First-principles data

ωB97M-V//r2SCAN+rVV10 with a CCSD(T) cluster correction predicts that the reaction O-SiMe3* + NH3 → O-H* + SiMe3(NH2) (inhibitor's displacement; following O-H* + SiMe3(NMe2) → O-SiMe3* + HNMe2; the grafted Si is bonded to one O of the surface) on α-cristobalite SiO2(101) with 4.9 single silanols per nm² (1.63 nm² cell) (remark: not checked against measurements; a higher saddle may lie on the way) has an activation barrier relative to the adsorbed state of 1.76 eV, a TS energy vs. separated reactants of 1.11 eV, a reverse barrier from the adsorbed products of 0.82 eV and an overall kinetic barrier for reaction and desorption (largest cumulative climb between any state and a later one) of 1.76 eV.

r2SCAN+rVV10 predicts that the reaction SiHCl3(g) → SiCl3* + H* (dissociative adsorption) at two neighbouring atoms of a step's edge (bare Si and bare Si) on otherwise H-terminated Si(001)-(2×1) with nonrebonded SB steps (4.73 nm² cell) (remark: this method missed its lab check on barriers; a spin crossing wasn't calculated; its electronic state is in doubt) has an activation barrier relative to the adsorbed state of 0.50 eV, a TS energy vs. separated reactants of 0.12 eV, a reverse barrier height E_b,rev of 2.31 eV and an overall activation energy, largest rise from any state to a later one of 0.50 eV.